DFT results

According to HISS, interstitial H near the orthorhombic Hf0.5Zr0.5O2(100)/amorphous Al2O3 interface (3.5 Å into the amorphous Al2O3 from interface 1, bonded to 1 O at charge +1, bonded to 2 Al at charge -1) (remark: one site in one model; a metastable level in HSE06; the same calculation in HSE06 missed its lab check) has a trap level Et(0/-1) referenced to EV of orthorhombic Hf0.5Zr0.5O2 of 3.11 eV.

At the B3LYP-D4/C-PCM level, the intermediate in the aqueous cleavage of the Si-Br bond of Si(SiH3)3-Br (a cluster model of silicon after a halogen's etch) by water (1 further explicit water, in pure water, associative path; at this point: adduct) shows a d(Si–Br) for the bond to the leaving group of 2.679 Å, a length of the new Si-O bond of 1.986 Å and a ∠(new ligand–central atom–leaving group) of 178 degrees.

At the harmonic transition-state theory on RPBE//rev-vdW-DF2 level, the reaction Al(CH3)2Cl* → Al(CH3)Cl* + CH3* on Al/Ni-terminated NiAl(110) precovered with 3.0 Me-amd per nm² (1.64 nm² cell, Me-amd: N,N'-dimethylacetamidinate) (remark: may be too fast, as any rise to the separated fragments isn't counted; the reactant is unbound in this method, so this means little) shows a log10 of the forward rate constant in s⁻¹ at 200 °C of -19.4, a log10 of the forward rate constant in s⁻¹ at 300 °C of -14.2 and a log10 of the forward rate constant in s⁻¹ at 400 °C of -10.6.

At the DFT (r2SCAN) level, an O atom (bonded to 2 Ga and 1 Zn; 2.67 Å from the defect) (the lower in shift of 2 such) at an O vacancy (charge 0; the missing O was bonded to 3 Ga; nearest metals Ga at 1.6 Å, Ga at 1.7 Å, Ga at 2.4 Å, Zn at 3.0 Å and Zn at 3.4 Å) in amorphous ternary oxide containing gallium and zinc in a mole ratio of 1 to 1 (remark: not checked against measurements; a learned potential made the glass; with the core hole its sign may differ) shows an initial-state ΔBE(O 1s) vs. the O mean in the defect-free film of 0.24 eV and an initial-state O 1s core-level binding energy shift relative to the same atom in the defect-free structure of 0.05 eV.

At the PBEsol ΔSCF on r2SCAN+rVV10 geometries level, a C atom (in C2H4; bonded to 2 H and C, and to Al of the surface; one of 2 alike) of the adsorbed product of the step Et* → CH2=CH2* + H* (earlier: Et is adsorbed alone) on bare Al(111) (coverage 0.91 per nm²) (remark: not checked against measurements; the product may have lower forms) shows a C 1s CLS (reference: C bonded to 3 H and C in C2H6 gas, adsorbate-free surface WF added) of -3.37 eV.

According to ωB97M-V/C-PCM//B3LYP-D4, the aqueous cleavage of the Si-O bond of Si-OH at a corner of the cage Si4O6, whose other corners bear H (a cluster model of SiO2) by OH⁻ (3 further explicit waters, etchant at 1 mol/L, associative path) (remark: this method missed its lab check; the change with temperature is unreliable) has a base-10 logarithm of the per-bond Eyring rate in s⁻¹ at 80 °C and an etchant concentration of 1 mol L⁻¹ of 2.8.

At the RPBE on r2SCAN geometries level, diffusion of interstitial tin in molybdenum disilicide (I4/mmm) (remark: not checked against measurements) shows a migration energy in the (001) plane of 2.58 eV.

According to PBEsol on HSE06 geometries, the gallium–vacancy complex (Ga(Al)–V(Al)) in alpha-alumina (R-3c) (charge -1, spin 1, about C1 symmetry, nucleus: O with 4 Al at 1.86 to 2.01 Å, 2.5 Å from the atom with the most spin) has a ¹⁷O isotropic hyperfine coupling constant of -4.88 MHz, an A_dip(¹⁷O) (A∥ = A_iso + 2A_dip) of -10.3 MHz and a spin density integrated over the atom's Voronoi cell of 0.127 electrons.

According to HSE06 on r2SCAN geometries, an O vacancy with two H 3.0 Å away (charge +1; as H2; the missing O was bonded to 1 Ga and 2 Zn; the metals nearest to the vacant site are Ga at 1.8 Å, Zn at 2.6 Å, Zn at 2.8 Å, In at 3.1 Å and Ga at 3.7 Å) in low-density non-crystalline InGaZnO4 (mass density 4.75 g/cm³) (remark: not checked against measurements; a learned potential made the glass; the structure isn't a minimum in HSE06; this form is never the stable one in HSE06) has a square root of the second central moment of the full EPR spectrum due to In, Ga and H hyperfine interactions of 121.3 mT, a root-mean-square width of the entire electron spin resonance spectrum arising from indium, gallium and hydrogen hyperfine interactions (neglecting the nucleus that broadens it most) of 2.6 mT and a spin-density participation ratio normalised to a cell of about 170 atoms of 0.022.

At the LC-ωPBE-D3(BJ)/SMD//B3LYP-D4 level, the attack of an F⁻ ion on GeH(GeH3)F–H (a cluster mimicking germanium) with Ge–H bond cleavage under aqueous conditions (3 further explicit waters, etchant at 1 mol/L, an alternative to the lowest path found, direct path with no adduct) (remark: this method missed its lab check; ωB97M-V's barriers for Ge and SiGe are far above those from measured etch rates) shows a largest free energy barrier at 25 °C measured from the reactants or any preceding minimum of 174.4 kJ/mol.

According to HISS, Al on Sn's site in rutile SnO2 (P42/mnm) (net spin 1 μB at charge 0 and 0 μB at charge -1) (remark: this method missed its lab check) has a (0/−1) CTL above the VBM of 1.42 eV and a (0/−1) CTL below the CBM of 2.63 eV.

At the DFT (r2SCAN) level, interstitial O near the interface of SiO2 on the polar faces of 4H-SiC (model 3) (5.6 Å into the 4H-SiC from interface 1, the Si face, (0001), of 4H-SiC against SiO2, bonded to 1 C + 2 Si at charge +2, bonded to 4 Si at charge -2) (remark: one site in one model; its depth differs with its charge; the same calculation in HSE06 missed its lab check) shows a trap energy ET − EV for the +1/0 transition, with EV of 4H-SiC of 0.02 eV and a trap energy ET − EV for the 0/-2 transition, with EV of 4H-SiC of 2.18 eV.